[HSEsol] Ta3VW4 (space group P4/mmm): calculated bandgap energy = 0.0 eV
[DFT (PBEsol)] Nb2MnRu3 (space group P4/mmm): total magnetic moment per atom = 0.7 Bohr magnetons per atom
[DFT (PBEsol)] ZnAl3 (space group C2/m), (010) surface, 7.0 Å film: specific surface energy = 1.1 J m⁻²
[r2SCAN meta-GGA] Zr3Nb5C4N4 (space group P1), neutral N vacancy (site 1 of 4), 32-atom cell: average outward breathing displacement of the defect's nearest neighbours = 0.038 Å, largest host-atom relaxation distance = 0.112 Å
[r2SCAN meta-GGA] PdNi3 (space group R-3m), (11-20) surface plane, 5.1 Å thin film: density of states within about 0.2 eV of the Fermi energy = 0.906 states/eV per atom, spin polarisation near the Fermi level = -71.27 %, maximum site-projected spin moment = 1.014 Bohr magnetons
[SOGGA] Ba2CaAg2S4 (space group C2/m), (010) surface, 4.0 Å film: calculated bandgap energy = 1.8 eV
[HSEsol+SOC] CsRbOsO4 (space group I-4), (1 0 0) surface plane, 16.6 Å thin film: calculated bandgap energy = 2.2 eV
[mBJ] wurtzite-derived Zn3MoN4, O_N defect (site 2 of 3), site fraction 1/16: total spin magnetic moment of the cell = 1 Bohr magnetons, maximum site-projected spin moment = 0.721 Bohr magnetons
[DFT (PBEsol)] CdHg2S3 (space group Cc), (010) surface, 12.4 Å film: specific surface energy = 0.3 J m⁻²
[AM05] Al5NAs3Sb (space group P1), Si substituting for Sb, 1 in 4 (remark: doubtful): total spin magnetic moment of the cell = 0.298 Bohr magnetons, maximum site-projected spin moment = 0.028 Bohr magnetons
[r2SCAN meta-GGA] RuZn2Si (space group P63/mmc): mean atomic volume = 15 Å3/atom
[r2SCAN meta-GGA] InAlSe3 (space group Cc) (remark: doubtful): directionally averaged hole effective mass (harmonic mean) = 0.512 m₀
[DFT-LDA] GaAl5As4Sb2 (space group P3m1), Zn_Al defect (site 2 of 5), site fraction 1/20 (remark: doubtful): total spin magnetic moment of the cell = 0.001 Bohr magnetons, maximum site-projected spin moment = 0.000 Bohr magnetons
[DFT (PBEsol)] PtSSe, I_Se defect (site 3 of 4) in a sheet, site fraction 1/12: calculated largest gap near E_F = 1.120 eV, calculated gap between the highest occupied and lowest unoccupied levels = 0.000 eV
[HSE06 hybrid DFT] LiLa2TaO6 (space group R-3), (11-20) surface plane, 8.5 Å thin film (remark: doubtful: the cells may differ in a second way, such as a distortion that only some of them made, so their differences needn't come from the stated change): calculated smallest direct gap = 5.303 eV
[r2SCAN meta-GGA] Ru2Co3Ni (space group Pm), v_Ru^{0} defect (site 2 of 4), 36-atom supercell: density of states within about 0.4 eV of the Fermi energy = 1.026 states/eV per atom, spin polarisation near the Fermi level = -28.70 %, total spin magnetic moment of the cell = 41.7 Bohr magnetons, maximum site-projected spin moment = 2.006 Bohr magnetons